When rhombohedral KLiY2O4 [R-3m] is calculated with DFT (r2SCAN), the cell volume per atom is 14.1 Å3/atom. We ran VASP (PBE, half hole) on a surface of HO–Si–CH2–Si–H dimers at an applied strain of +1.5% and found that its O 1s core-level shift is -0.58 eV and its left-atom Si 2p core level shift is 1.00 eV. When orthorhombic BaY2NiO5 [Immm] is calculated with r²SCAN+U, the largest local moment is 1.61 μ_B, the saturation magnetic polarisation Js is 0.00 T and the E(lowest non-FM order) − E(FM) is -57 meV per magnetic atom. When trigonal PbCdTeO6 [P-31c] is calculated with r²SCAN+rVV10, the cell volume per atom is 13.2 Å3/atom. We ran hybrid DFT (HSE06) on rhombohedral Mg3Ga2S6 [R3] and found that its calculated band gap is 3.25 eV. When orthorhombic BaLa3Al4Ge2 [Amm2] is calculated with DFT (r2SCAN), the total magnetic moment per atom is 0.00 Bohr magnetons per atom. When rhombohedral CuRh3Te6 [R-3] is calculated with DFT (r2SCAN), the cell volume per atom is 23.1 Å3/atom. We ran r²SCAN+rVV10 on the perovskite SrHfS3(100) surface [Pnma] and found that its specific surface energy is 0.81 J/m². When cubic Li2ZnCl4 [Fd-3m] is calculated with DFT (r2SCAN), the self-trapped hole (STH) binding energy is 0.88 eV and the separation between the STH level and the top of the valence band is 2.69 eV. We ran r²SCAN+rVV10 on Cs2LiScBr6 [P63mc] and found that its calculated band gap is 3.46 eV. When monoclinic Pb2CdF6 [C2/c] is calculated with DFT (r2SCAN), the total magnetic moment per atom is 0.00 Bohr magnetons per atom. We ran DFT (r2SCAN) on tetragonal UAs2 [P4/nmm] and found that its total magnetic moment per atom is 0.00 Bohr magnetons per atom. When hexagonal Os4B5 [P63/mmc] is calculated with DFT (r2SCAN), the formation energy from the elements is -0.27 eV atom⁻¹. We ran RPBE on the hexagonal MoNi2P3(10-13) surface [P-6m2] and found that its dissociative adsorption barrier of gas-phase CO (RPBE) is 1.19 eV, its DFT-RPBE CO dissociation barrier relative to the adsorbed molecule is 2.37 eV, its DFT-RPBE transition state energy for dissociative chemisorption of CO is 1.19 eV, its DFT-RPBE adsorption energy Ead of molecularly adsorbed CO is -1.18 eV and its final-state energy EFS for CO dissociation (adjacent fragments, RPBE) is -0.51 eV. When rhombohedral Sr3SnSe4 [R-3m] is calculated with r²SCAN+rVV10, the total magnetic moment per atom is 0.00 Bohr magnetons per atom. We ran DFT (LDA) on the cubic RbSrPd4(110) surface [F-43m] and found that its workfunction is 3.25 eV.